Simulation summary

We ran GGA-PBEsol on Au2CdCe in Fm-3m and found that its volume is 21.2 Å³/atom.

We ran PET-OMAD-S+D3(BJ) (machine-learned potential) on AlGaInP3 in Imm2 and found that its volume is 21.3 Å³/atom.

When SrTaP2O8 in C2/m (+2% biaxial strain in the (001) plane) is calculated with PET-OMAD-S (machine-learned potential), the volume is 13.8 Å³/atom.

We ran MACE-MPA-0 (machine-learned potential) on PbSn2ZnS4 in Cm and found that its volume is 25.9 Å³/atom.

When Al7Ru in P4/mmm is calculated with r²SCAN+SOC, the volume is 15.1 Å³/atom.

We ran r²SCAN+D3(BJ)-ATM on Hf2TiTe6 in P-3m1 (-1% biaxial strain in the (0001) plane) and found that its volume is 29.4 Å³/atom.

We ran MS0 on Cu2S3Si in Imm2 (biaxially strained by -2.25% in the (010) plane) and found that its volume is 16.9 Å³/atom.

We ran SevenNet-0 (machine-learned potential) on MoNi2Pt in I-4m2 (remark: doubtful: it relaxed to a cell whose proportions differ from the given one's by over 8%) and found that its volume is 13.1 Å³/atom.